Task: estimate the r2SCAN meta-GGA result for actinium oxychloride (P4/nmm).
Answer: isochoric specific heat at 298 K 0.242 J/(g K)

Task: estimate the r2SCAN meta-GGA result for Li2Ag2TiS4 (I-42m).
Answer: isochoric specific heat at 298 K 0.496 J/(g K)

Q: What does r2SCAN+rVV10 give for C6H6N4S2 (P2_1/c)?
A: The isochoric specific heat at 298 K is 0.999 J/(g K).

Q: What does r2SCAN meta-GGA give for O5PbTi2 (Pmmn)?
A: The isochoric specific heat at 298 K is 0.400 J/(g K).

Q: What does r2SCAN+rVV10 give for K3Au3As2 (R-3m)?
A: The isochoric specific heat at 298 K is 0.226 J/(g K).

Q: What does r2SCAN+rVV10 give for Ag2CaTe2 (P-3m1)?
A: The isochoric specific heat at 298 K is 0.239 J/(g K).

Task: estimate the r2SCAN+rVV10 result for antimony trifluoride (Pnma).
Answer: isochoric specific heat at 298 K 0.484 J/(g K)

Q: What does r2SCAN meta-GGA give for YGeF7 (P21)?
A: The isochoric specific heat at 298 K is 0.618 J/(g K).

Q: What does r2SCAN+U give for BaV2(P2O7)2 (P-1)?
A: The isochoric specific heat at 298 K is 0.572 J/(g K).

Task: estimate the r2SCAN+U result for F8MnY2 (C2/m).
Answer: isochoric specific heat at 298 K 0.613 J/(g K)

Q: What does r2SCAN+U give for quadruple perovskite Cu3Fe4O12Tb?
A: The isochoric specific heat at 298 K is 0.497 J/(g K).

Task: estimate the r2SCAN meta-GGA result for LaVO4 (P21/c).
Answer: isochoric specific heat at 298 K 0.443 J/(g K)

Q: What does r2SCAN+rVV10 give for PrBr3 (P63/m)?
A: The isochoric specific heat at 298 K is 0.255 J/(g K).

Q: What does r2SCAN+rVV10 give for antifluorite rubidium sulfide (Fm-3m)?
A: The isochoric specific heat at 298 K is 0.360 J/(g K).

Task: estimate the r2SCAN+rVV10 result for MgHgSe2 (P1).
Answer: isochoric specific heat at 298 K 0.247 J/(g K)

Q: What does r2SCAN+U give for LaCo3Cr4O12 (Im-3)?
A: The isochoric specific heat at 298 K is 0.511 J/(g K).

Task: estimate the r2SCAN+rVV10 result for SnCl2·2H2O (P2_1/c).
Answer: isochoric specific heat at 298 K 0.602 J/(g K)

Task: estimate the r2SCAN+rVV10 result for cesium potassium antimonide (Fm-3m).
Answer: isochoric specific heat at 298 K 0.295 J/(g K)

Q: What does r2SCAN meta-GGA give for YBi2InO6 (P21/c)?
A: The isochoric specific heat at 298 K is 0.294 J/(g K).

Q: What does r2SCAN meta-GGA give for sodium tetrafluoroberyllate (P2_1/c)?
A: The isochoric specific heat at 298 K is 1.06 J/(g K).

Task: estimate the r2SCAN+rVV10 result for MgScSe4Y (Imma).
Answer: isochoric specific heat at 298 K 0.347 J/(g K)

Q: What does r2SCAN+rVV10 give for C2H10As2N2O4 (C2/c)?
A: The isochoric specific heat at 298 K is 0.740 J/(g K).

Q: What does r2SCAN meta-GGA give for Ba2HfN4Zr (P4mm)?
A: The isochoric specific heat at 298 K is 0.273 J/(g K).

Task: estimate the r2SCAN+U result for Ge2MnO7Sr2 (P-42_1m).
Answer: isochoric specific heat at 298 K 0.477 J/(g K)

Q: What does r2SCAN+U give for A-site-ordered perovskite Co4Cu3O12Y?
A: The isochoric specific heat at 298 K is 0.495 J/(g K).

Task: estimate the r2SCAN meta-GGA result for F5MgSb (P2_1/c).
Answer: isochoric specific heat at 298 K 0.618 J/(g K)

Task: estimate the r2SCAN+U result for t-lithium iron(III) oxide (Pna2_1).
Answer: isochoric specific heat at 298 K 0.777 J/(g K)

Q: What does r2SCAN meta-GGA give for HfO5Y2 (Pnma)?
A: The isochoric specific heat at 298 K is 0.364 J/(g K).

Task: estimate the r2SCAN+rVV10 result for Ba4GeI4 (C2/m).
Answer: isochoric specific heat at 298 K 0.196 J/(g K)

Task: estimate the r2SCAN+rVV10 result for Ag3S2Se2V (Cmm2).
Answer: isochoric specific heat at 298 K 0.310 J/(g K)

Q: What does r2SCAN+U give for Ba4CoO12Re2 (R-3m)?
A: The isochoric specific heat at 298 K is 0.323 J/(g K).

Task: estimate the r2SCAN meta-GGA result for YCrO4F (C2/m).
Answer: isochoric specific heat at 298 K 0.583 J/(g K)